Computed values

Rb1 Si1 Te2 [Fmm2]
functional: r2SCAN
volume: 41.2 Å³ per atom

Bi1 Ga1 O3 [Ia-3]
functional: r2SCAN
volume: 13.5 Å³ per atom

Ge1 O6 Si2 [C2/c]
functional: r2SCAN+rVV10
volume: 13.4 Å³ per atom

Tb2OSeF2 [P63/m]
functional: r2SCAN
volume: 16.1 Å³ per atom